r²SCAN gives Ta3Mo8 in C2/m a mean Ta Bader volume of 15.2 Å3 and a mean Mo Bader volume of 16.6 Å3.

r2SCAN+rVV10 predicts that monoclinic C6H7NS in Pc, monoclinic has an electric field gradient (EFG) Vzz at nitrogen nuclei of 2.75 ×10²¹ V/m², an EFG asymmetry (N) of 0.19, a size of the N NMR quadrupolar coupling CQ of 1.36 MHz, a highest NQR transition frequency for N of 1.08 MHz, an electric field gradient (EFG) Vzz at sulfur nuclei of 19.9 ×10²¹ V/m² and an EFG asymmetry (S) of 0.21.

r2SCAN+rVV10 gives CeTe4Br6 in C2/m an energy above hull (E_hull) of 68 meV atom⁻¹, an atomization energy per atom of 2.99 eV/atom, a ρ_calc of 4.63 g/cm^3 and an energy of formation including the spin-orbit interaction of -0.875 eV/atom.

r²SCAN gives hexagonal SrIr3Cu2 in P6/mmm, hexagonal a size of the Cu NMR quadrupolar coupling CQ of 23.8 MHz and a highest NQR transition frequency for Cu of 11.9 MHz.

r²SCAN gives LaIrO3 in Pnma a mean atoms-in-molecules (AIM) charge on La of 2.15 e, a mean atoms-in-molecules (AIM) charge on Ir of 1.37 e and a mean atoms-in-molecules (AIM) charge on O of -1.17 e.

HSE gives monoclinic AgCuPtO4 in C2/m, monoclinic a computed direct band gap of 0.82 eV.

r2SCAN + spin-orbit coupling predicts that rhombohedral La2CrAl3 in R-3m, rhombohedral has a magnetocrystalline anisotropy constant of 0.35 MJ/m³ and a magnetic anisotropy ΔE of 0.29 meV per magnetic atom.

r2SCAN + spin-orbit coupling predicts that hexagonal CrMn6P4 in P-6m2, hexagonal has a magnetocrystalline anisotropy constant of 0.35 MJ/m³, a magnetic anisotropy ΔE of 0.043 meV per magnetic atom, an anisotropy field of 0.56 T, a κ (magnetic hardness) of 0.42, a theoretical maximum energy product of 448 kJ/m³ and a spin contribution to the magnetization of 1.57 T.